Computed values

crystal & symmetry & system & functional & result \\
\hline
TiVO₄ & Pc & - & PBEsol & electronic DOS in a window of about ±0.4 eV centered on the Fermi energy 0.380 states/eV per atom; spin polarization near the Fermi level 82.64 %; maximum local spin moment 0.713 Bohr magnetons \\
Zr₂TaCo₂Si₃ & Cmc2₁ & +0.8% biaxial strain in the (001) plane & PBE & electronic DOS in a window of about ±0.4 eV centered on the Fermi energy 0.647 states/eV per atom \\
HgFe2S4 & Fd-3m & - & r2SCAN & electronic DOS in a window of about ±0.4 eV centered on the Fermi energy 0.607 states/eV per atom; spin polarization near the Fermi level -93.32 %; maximum local spin moment 1.048 Bohr magnetons \\
Li₂Pt₅Zn₅ & Cmm2 & -1% biaxial strain in the (001) plane & PBE & electronic DOS in a window of about ±0.4 eV centered on the Fermi energy 0.341 states/eV per atom \\
VTaNbO₆ & C2/m & - & PBEsol & electronic DOS in a window of about ±0.4 eV centered on the Fermi energy 0.396 states/eV per atom; spin polarization near the Fermi level 45.44 % \\
YVAs₂ & P4/mmm & - & LDA & electronic DOS in a window of about ±0.4 eV centered on the Fermi energy 0.807 states/eV per atom; maximum local spin moment 1.733 Bohr magnetons \\
NbW₃S₃Se₅ & Pm & - & GFN1-xTB (tight binding) & electronic DOS in a window of about ±0.4 eV centered on the Fermi energy 0.297 states/eV per atom; VRH shear modulus G 27.60 GPa; Young's modulus (Voigt–Reuss–Hill average) 71.23 GPa \\
Sn₃Si₄C₅Ge₂ & Cm & - & rev-vdW-DF2 & electronic DOS in a window of about ±0.4 eV centered on the Fermi energy 0.190 states/eV per atom \\